With r²SCAN, we obtain for LaAg₂ (I4/mmm, No. 139) a lowest ω_opt(Γ) (< 0 if imaginary) of 91.74 cm⁻¹.